First-principles data

| crystal | symmetry | functional | mean linear thermal expansivity at T = 300 K from fully quasi-harmonic HSE06 phonons [ppm/K] | experiment |
|---|---|---|---|---|
| TiTa₃B₈ | No. 191 | fully quasi-harmonic phonons in HSE06 (with r2SCAN's k-mesh correction) | 6.0 | - |
| HfZr₄C₄ | No. 87 | fully quasi-harmonic phonons in HSE06 (with r2SCAN's k-mesh correction) | 5.3 | - |
| HgBeTe2 | I-42d | fully quasi-harmonic phonons in HSE06 (with r2SCAN's k-mesh correction) | 9.7 | - |
| MgZrO₃ | No. 148 | fully quasi-harmonic phonons in HSE06 (with r2SCAN's k-mesh correction) | 8.9 | - |
| OsGa3 | P42/mnm | fully quasi-harmonic phonons in HSE06 (with r2SCAN's k-mesh correction) | 5.7 | - |
| zircon-type ZrSiO₄ | - | fully quasi-harmonic phonons in HSE06 (with r2SCAN's k-mesh correction) | 2.9 | linear thermal expansion coefficient 4.5 10⁻⁶/K (zircon, 298 to 1273 K, mean) |
| zinc-blende GaP | No. 216 | fully quasi-harmonic phonons in HSE06 (with r2SCAN's k-mesh correction) | 5.0 | linear thermal expansion coefficient 4.65 10⁻⁶/K (300 K) |
| Ca3Ga2N4 | C2/c | fully quasi-harmonic phonons in HSE06 (with r2SCAN's k-mesh correction) | 10.5 | - |
| InAl2N3 | Cmc21 | fully quasi-harmonic phonons in HSE06 (with r2SCAN's k-mesh correction) | 3.4 | - |
| InO | No. 139 | fully quasi-harmonic phonons in HSE06 (with r2SCAN's k-mesh correction) | 7.1 | - |
| monoclinic AlNbO₄ | - | fully quasi-harmonic phonons in HSE06 (with r2SCAN's k-mesh correction) | 3.6 | - |
| calcium ferrite-type MgAl2O4 | Pnma | fully quasi-harmonic phonons in HSE06 (with r2SCAN's k-mesh correction) | 9.2 | MgAl2O4 (spinel, Fd-3m): linear thermal expansion coefficient 8.8 10⁻⁶/K (ceramic, 293 to 1273 K) |